Simulation summary

formula & space group & system & functional & remark & result \\
\hline
hafnium nitride HfN & Fm$\bar{3}$m & point defect $\mathrm{Si_{Hf}}$ & RPBE on r2SCAN geometries & not checked against measurements & solution energy of Si relative to bulk Si and bulk Hf 4.50 eV \\
an extra Ga atom in organosilicate glass (SiCOH) with two methyl groups to three Si & - & charge +2, Fermi level at mid-gap, mean over cells' lowest sites & DD-PBE0 on r2SCAN geometries & not checked against measurements; the glass is a bond-switching model & formation energy with μ_Ga set to the energy of an isolated Ga atom 1.16 eV \\
molybdenum carbide MoC & P$\bar{6}$m2 & point defect $\mathrm{Co_{C}}$ & optB86b-vdW on r2SCAN geometries & not checked against measurements & defect formation energy of dissolved Co, carbon chemical potential from diamond, Co from its bulk 4.81 eV \\
Ir & Fm-3m & interstitial I, most stable site, I next to 6 Ir, I taken from HI with release of H2 & r²SCAN & not checked against measurements; the small cell strains the interstitial, raising its energy & heat of solution without zero-point correction 12.80 eV; E$_{sol}$ (with ZPE) 12.85 eV \\
NiSi & Pnma & Cl trapped at a vacancy of Ni, Cl next to 5 Ni and 1 Si, one Si atom moved from its own site to a site of Ni, including the vacancy's formation, Cl taken from Cl2 gas, removed Ni referred to the pure element & PBEsol on rescaled r2SCAN geometries & not checked against measurements & heat of solution without zero-point correction 4.59 eV; solution energy with zero-point vibrational energy (ZPVE) evaluated at the r2SCAN level 4.62 eV \\
added Ta atom in a-Ta$_{36}$Si$_{14}$N$_{50}$ & - & relaxed from the largest voids, mean over sites & PBEsol on r2SCAN geometries & not checked against measurements; a learned potential made the glass; the glass settled further at some sites & insertion energy relative to bulk Ta -0.87 eV \\
F-doped silicon oxide (SiOF) with 7 at.% F (amorphous Si$_{36}$F$_{8}$O$_{68}$ model) & - & one triplet O2 molecule, at one cell's lowest site, centred 3.02 Å from the nearest atom of the undisturbed glass, closest contact O to F 3.02 Å & r2SCAN+rVV10 & not checked against measurements; the glass is a bond-switching model; the search can miss sites where the gas takes an electron or reacts & E(host + dissolved gas) − E(host) − E(free gas) -0.31 eV; zero-point energy (ZPE) contribution to the energy of solution 0.02 eV \\
added La atom in a-TaN & - & relaxed from the largest voids, mean over sites & RPBE on r2SCAN geometries & not checked against measurements; a learned potential made the glass & insertion energy relative to bulk La -0.08 eV \\
Ni-Al compound NiAl & Pm$\bar{3}$m & point defect $\mathrm{Mo_{Ni}}$, rich limits set by the pure elements or spontaneous vacancies, ignoring other compounds & r²SCAN & not checked against measurements & solution energy of Mo under Ni-rich conditions, relative to bulk Mo 1.94 eV; solution energy of Mo under Al-rich conditions, relative to bulk Mo 0.88 eV \\
Ag & Fm$\bar{3}$m & F–vacancy complex, F next to 12 Ag, including the vacancy's formation, F taken from F2 gas & PBEsol on rescaled r2SCAN geometries & not checked against measurements & heat of solution without zero-point correction -1.28 eV \\
added Al atom in a-ZrSiO$_{4}$ & - & charge +3, Fermi level at mid-gap, mean over cells' lowest sites & r²SCAN & not checked against measurements; a learned potential made the glass & insertion energy relative to bulk Al -4.16 eV; formation energy with μ_Al set to the energy of an isolated Al atom -7.75 eV \\
nickel silicide Ni$_{3}$Si & Pm$\bar{3}$m & carbon trapped by the nickel vacancy, C next to 5 Ni, including the vacancy's formation, C taken from CH4 with release of H2, removed Ni referred to the pure element & PBEsol on rescaled r2SCAN geometries & not checked against measurements & heat of solution without zero-point correction 3.91 eV; solution energy with zero-point vibrational energy (ZPVE) evaluated at the r2SCAN level 3.39 eV \\
Mo & Im$\bar{3}$m & point defect $\mathrm{F_{i}}$, most stable site, F next to 4 Mo, F taken from HF with release of H2 & r2SCAN+rVV10 on rescaled r2SCAN geometries & not checked against measurements & heat of solution without zero-point correction 4.22 eV; solution energy with zero-point vibrational energy (ZPVE) evaluated at the r2SCAN level 4.20 eV \\
added In atom in a-Si$_{3}$N$_{4}$ & - & charge +2, Fermi level at mid-gap, mean over cells' lowest sites & r²SCAN & not checked against measurements; a learned potential made the glass; the guest binds to a flaw of the glass in some cells; the glass settled further in some cells & insertion energy relative to bulk In 2.75 eV; formation energy with μ_In set to the energy of an isolated In atom 0.35 eV \\
organosilicate glass (SiCOH) with CH3/Si = 2/3 (Si$_{27}$C$_{18}$O$_{45}$H$_{54}$ model) & - & one CH4 molecule, at one cell's lowest site, centred 3.05 Å from the nearest atom of the undisturbed glass, closest contact H to H 2.53 Å & r2SCAN+rVV10 & not checked against measurements; the glass is a bond-switching model & E(host + dissolved gas) − E(host) − E(free gas) -0.28 eV; zero-point energy (ZPE) contribution to the energy of solution 0.04 eV \\
added Na atom in hydrogenated amorphous silicon carbide with 42% H (SiC:H) & - & charge +1, Fermi level at mid-gap, mean over cells' lowest sites & PBEsol on r2SCAN geometries & not checked against measurements; the glass is a bond-switching model & insertion energy relative to bulk Na 0.08 eV; formation energy with μ_Na set to the energy of an isolated Na atom -1.07 eV \\
vitreous HfO$_{2}$ & - & one He atom, at one cell's lowest site, centred 2.35 Å from the nearest atom of the undisturbed glass, closest contact He to O 2.40 Å & r2SCAN+rVV10 & not checked against measurements; a learned potential made the glass & E(host + dissolved gas) − E(host) − E(free gas) 0.19 eV; zero-point energy (ZPE) contribution to the energy of solution 0.05 eV \\
an extra In atom in silicon-rich hydrogenated amorphous silicon nitride (SiN:H) with 13% H & - & charge 0, mean over cells' lowest sites & DD-PBE0 on r2SCAN geometries & not checked against measurements; the glass is a bond-switching model; charge or spin leaves the guest in some cells & formation energy with μ_In set to the energy of an isolated In atom -0.38 eV \\
densified a-SiO$_{2}$ & - & one HF molecule, at one cell's lowest site, centred 2.82 Å from the nearest atom of the undisturbed glass, closest contact H to O 1.80 Å & r2SCAN+rVV10 & not checked against measurements; the glass is a bond-switching model & E(host + dissolved gas) − E(host) − E(free gas) -0.53 eV; zero-point energy (ZPE) contribution to the energy of solution 0.07 eV \\
Nb & Im$\bar{3}$m & H–vacancy complex, H next to 5 Nb, including the vacancy's formation, H taken from H2 gas & PBEsol on rescaled r2SCAN geometries & not checked against measurements & heat of solution without zero-point correction 2.01 eV; solution energy with zero-point vibrational energy (ZPVE) evaluated at the r2SCAN level 2.03 eV \\
an extra Ir atom in amorphous HfSiO4 & - & charge 0, mean over cells' lowest sites & PBEsol on r2SCAN geometries & not checked against measurements; a learned potential made the glass & insertion energy relative to bulk Ir 3.98 eV; formation energy with μ_Ir set to the energy of an isolated Ir atom -4.40 eV \\
a-SiN:H with 20 at.% H (Si$_{44}$N$_{62}$H$_{26}$ model) & - & one CO2 molecule, at one cell's lowest site, centred 2.61 Å from the nearest atom of the undisturbed glass, closest contact O to H 2.14 Å & rev-vdW-DF2 on r2SCAN+rVV10 geometries & not checked against measurements; the glass is a bond-switching model; for the intact gas, which may also react with the glass & E(host + dissolved gas) − E(host) − E(free gas) -0.59 eV \\
added Sn atom in a-Si$_{3}$N$_{4}$ & - & charge +4, Fermi level at mid-gap, mean over cells' lowest sites & PBEsol on r2SCAN geometries & not checked against measurements; a learned potential made the glass; charge or spin leaves the guest in some cells; an electronic state is unsure; the guest binds to a flaw of the glass in some cells & insertion energy relative to bulk Sn 6.20 eV; formation energy with μ_Sn set to the energy of an isolated Sn atom 2.63 eV \\
interstitial Zn atom in densified a-SiO$_{2}$ & - & charge +2, Fermi level at mid-gap, mean over cells' lowest sites & HSE06 on r2SCAN geometries & not checked against measurements; the glass is a bond-switching model & formation energy with μ_Zn set to the energy of an isolated Zn atom 0.77 eV \\
Ti & P6$_{3}$/mmc & point defect $\mathrm{B_{i}}$, most stable site, B next to 6 Ti, B taken from B2H6 with release of H2 & r2SCAN+rVV10 on rescaled r2SCAN geometries & the same calculation in r2SCAN missed its lab check on heats of solution & heat of solution without zero-point correction -0.35 eV; solution energy with zero-point vibrational energy (ZPVE) evaluated at the r2SCAN level -0.69 eV \\
Ti$_{3}$SiC$_{2}$ & P6$_{3}$/mmc & point defect $\mathrm{Ru_{i}}$ & optB86b-vdW on r2SCAN geometries & not checked against measurements & E$_{sol}$(Ru) vs. bulk Ru 0.88 eV \\
a-SiO$_{2}$ (1 OH per 6 Si, Si$_{36}$O$_{75}$H$_{6}$ supercell) & - & one CO molecule, at one cell's lowest site, centred 2.81 Å from the nearest atom of the undisturbed glass, closest contact C to H 2.15 Å & r2SCAN on r2SCAN+rVV10 geometries & not checked against measurements; the glass is a bond-switching model & E(host + dissolved gas) − E(host) − E(free gas) -0.11 eV \\
organosilicate glass (SiCOH) with 25% of the bridging O atoms replaced by CH$_{2}$ (Si$_{32}$C$_{16}$O$_{48}$H$_{32}$ supercell) & - & one He atom, at one cell's lowest site, centred 3.18 Å from the nearest atom of the undisturbed glass, closest contact He to O 3.17 Å & r2SCAN+rVV10 & not checked against measurements; the glass is a bond-switching model & E(host + dissolved gas) − E(host) − E(free gas) -0.03 eV; zero-point energy (ZPE) contribution to the energy of solution 0.01 eV \\
tantalum silicide TaSi$_{2}$ & P6$_{2}$22 & point defect $\mathrm{Ge_{Ta}}$ & PBEsol on r2SCAN geometries & not checked against measurements & solution energy of Ge relative to bulk Ge and bulk Ta 4.59 eV \\
Ir-Al compound IrAl & Pm$\bar{3}$m & phosphorus trapped by the aluminum vacancy, P next to 8 Ir and 6 Al, including the vacancy's formation, P taken from P2 gas, removed Al referred to the pure element & r²SCAN & not checked against measurements; the real crystal is probably full of vacancies, unlike this ideal one & heat of solution without zero-point correction 3.00 eV; E$_{sol}$ (with ZPE) 3.01 eV \\
vitreous HfSiO$_{4}$ & - & one Kr atom, at one cell's lowest site, centred 3.24 Å from the nearest atom of the undisturbed glass, closest contact Kr to O 3.31 Å & rev-vdW-DF2 on r2SCAN+rVV10 geometries & not checked against measurements; a learned potential made the glass & E(host + dissolved gas) − E(host) − E(free gas) -0.34 eV \\
vitreous AlN & - & one He atom, at one cell's lowest site, centred 2.28 Å from the nearest atom of the undisturbed glass, closest contact He to Al 2.32 Å & r2SCAN+rVV10 & not checked against measurements; a learned potential made the glass & E(host + dissolved gas) − E(host) − E(free gas) 0.59 eV; zero-point energy (ZPE) contribution to the energy of solution 0.07 eV \\